Computed values

PBEsol on rescaled r2SCAN geometries predicts that (111) cleavage with Bi replacing Ir atoms at the fracture plane in Ir (Fm-3m, #225) (bismuth sheet concentration 3.91/nm², equivalent to 1 in every 4 primitive planar cells, neutral supercell, split at an interlayer distance of 2.22 Å) (remark: not checked against measurements) has a change in the rigid work of separation per Bi atom (from the pure crystal's) of -2.14 eV, a peak traction (in rigid separation, estimated at r2SCAN's peak opening) of 32.4 GPa and a relative change in the peak traction (from the pure crystal's, estimated at r2SCAN's peak opening) of -27.5 %.